Calculated properties

formula, symmetry, method, remark, formation energy [eV per atom], lab value
Mg2NBr, "R-3m, No. 166", LDA, -, -1.51, -
intermetallic PdAuNiSn, "P3m1, No. 156", MACE-MPA-0 (machine-learned potential), -, -0.06, -
intermetallic PtPd6Cu, "Fm-3m, No. 225", SevenNet-l3i5 (machine-learned potential), -, -0.06, -
intermetallic AuNi, "Pm-3m, No. 221", RPA@r2SCAN, -, 0.07, -
Ba2AuAl7, P-4m2, HSE06, doubtful: it includes the strain energy of another functional's geometry, -0.36, -
MgSO4, "F-43m, No. 216", r²SCAN, -, -2.11, "MgSO4 (orthorhombic): formation enthalpy = -1278.2 kJ/mol, or -2.2079 eV/atom (298 K)"
ordered In0.5Ga0.5Sb, "C222, No. 21", MACE-MPA-0 (machine-learned potential), -, 0.01, -
TiSi2C3, P3m1, TM, -, -0.18, -
SrCu2SiS4, "I-42m, No. 121", SevenNet-0 (machine-learned potential), -, -0.89, -
Ba2N2F, C2/c, PET-MAD-S 1.6 (machine-learned potential), -, -1.74, -
intermetallic WMn2Pt, "P4/mmm, No. 123", optB88-vdW, -, -0.12, -
chromium zinc boride (Cr2ZnB), "P6_3/mmc, No. 194", HSE06, -, 0.64, -
intermetallic HfTi2Re, "Immm, No. 71", r²SCAN, -, -0.28, -
CsB2NbO6, R-3m, PBEsol, -, -2.54, -
indium lithium iodide (In4LiI5), "R-3m, No. 166", r²SCAN, -, -0.78, -
magnesium selenide (MgSe2), "Pnnm, No. 58", r2SCAN+rVV10, -, -0.96, -
manganese aluminum germanide (Mn2AlGe), "I4mm, No. 107", HSE06, -, 0.78, -
In3Al2As4Sb, R3m, r2SCAN+SOC, -, -0.40, -
lithium iron oxide (LiFeO3), "R-3, No. 148", HSE06, -, -1.30, -
intermetallic Rh3AuAl4, "P4/mmm, No. 123", HSE06, doubtful: it includes the strain energy of another functional's geometry, -1.08, -
CGe5, P3m1, PBEsol, -, 0.43, -
Mg4NbS3O2, Cm, r²SCAN, -, -1.65, -
Li2InBiCl6, R-3, SevenNet-l3i5 (machine-learned potential), -, -1.33, -
cesium rubidium gold iodide (Cs3Rb3Au4I2), "C2/m, No. 12", HSE06, -, -0.72, -